pristine β-Si3N4(0001), surface N atom (bonded to H and 2 Si; 0.3 Å below the adsorbate-free surface's top heavy atom) beside reacted HCl (split into Cl (on Si) and H (on N)), 0.67 nm⁻² coverage by PBEsol ΔSCF on r²SCAN+rVV10 geometries (remark: its lab check passed, but had no case like this; the surface is metastable, as it has a lower form; other products may be lower) -> N 1s binding energy (referenced to the vacuum level of the adsorbate-free surface, calibrated to one measured line) 403.64 eV, XPS chemical shift of N 1s from the substrate component 0.83 eV
α-cristobalite SiO2(101) with 4.9 Q³ silanols/nm², N atom (in C6H18N3Sn; bonded to 2 C and Sn; accepting an H bond from O; one of 2 alike) of the adsorbed product of the step O-H* + Sn(NMe2)4 → O-Sn(NMe2)3* + HNMe2, 0.61 nm⁻² coverage by PBEsol ΔSCF on r²SCAN+rVV10 geometries (remark: its lab check passed, but had no case like this; the product may have lower forms) -> N 1s binding energy (referenced to the vacuum level of the adsorbate-free surface, calibrated to one measured line) 404.86 eV